| Compound | Case | Method | Remark | Nearest-neighbour distance of O [Å] | Coordination number of O |
|---|---|---|---|---|---|
| an extra O atom in amorphous Ti42C17N41 | mean over cells, at the most stable site | DFT-r2SCAN | a most stable site has a host atom moved to another place, and a lower one may have been missed; a learned potential made the glass | 1.87 | 3.3 |